Q: What does DFT-PBE give for LaYGa2O6 (space group R32, rhombohedral)?
A: The mean electron effective mass is 0.49 electron masses.

Task: estimate the PET-MAD-S 1.6 (machine-learned potential) result for Ti2Al2CN (space group Imm2, orthorhombic) (remark: without LO-TO splitting).
Answer: highest zone-center phonon frequency 710 cm⁻¹